First-principles data

## ZrRu4Ga3 (P4/mmm)
DFT-LDA results
calculated band gap: 0.00 eV

## In2CuGa3O6 (C2/m), +3% biaxial strain in the (001) plane, other dimensions held
hybrid DFT (HSE06) results
calculated band gap: 0.00 eV